Simulation summary

TaPt(110) surface in P4/nmm, 11.8 Å thick film / DFT-PBEsol / surface energy σ: 2.23 J m-2
Rh₄Cu₂B₃ in Amm2, neutral antisite B on the Rh sublattice (BRh) (site 3 of 4), calculated in a cell of 36 atoms / DFT-HSE06 / DOS near E_F (about ±0.4 eV): 0.225 states/eV per atom
Fe₂CoB₂(101) surface in P4/mbm, 5.0 Å thick film / DFT-HSE06 (remark: doubtful: it includes the strain energy of another functional's geometry) / surface energy σ: 2.98 J m-2
CsLiSeO₄ in F4̄3m, neutral vacant Li site (VLi), calculated in a cell of 56 atoms / CAM-B3LYP / computed largest gap near E_F: 6.311 eV / total spin magnetic moment of the cell: 1 Bohr magnetons / maximum local spin moment: 0.132 Bohr magnetons
CdHfF₆(001) surface in Fm3̄m, 12.6 Å thick film / DFT-HSE06 / average nearest-neighbor distance ⟨d_NN⟩: 2.023 angstrom / slab thickness between the outermost nuclei: 12.47 angstrom / separation of the closest pair of atoms: 1.909 angstrom
TaRh₂Al(110) surface in P4/mmm, 8.1 Å thick film / BEEF-vdW / work function Φ: 4.77 eV
FeP₄, thin film exposing the (110) face, with a thickness of about 9 Å / HSE12 / computed bandgap energy: 1.93 eV
Zr₃CoBi(100) surface in P2₁/m, 13.5 Å thick film / DFT-PBEsol / surface energy σ: 1.21 J m-2
ordered Sc₀.₆Ga₀.₄N, thin film exposing the (001) face, around 8 Å thick, {110} surface in the parent cubic setting, substitutional As on the outermost N sites / DFT-r2SCAN / work function Φ: 4.58 eV
Hf₂TaSe₆ in R3̄, ultrathin sheet, 2-layer / r2SCAN+D3(BJ) / DOS near E_F (about ±0.2 eV): 0.411 states/eV per atom
LaNi₂SnP(100) surface in P4/nmm, 4.3 Å thick film / DFT (LDA) (remark: doubtful) / DOS near E_F (about ±0.2 eV): 0.819 states/eV per atom
LiNbO₂ in P6₃/mmc, Na incorporated on the Nb sublattice (NaNb), 1 out of 8 / DFT (LDA) / total spin magnetic moment of the cell: 0.000 Bohr magnetons / maximum local spin moment: 0.000 Bohr magnetons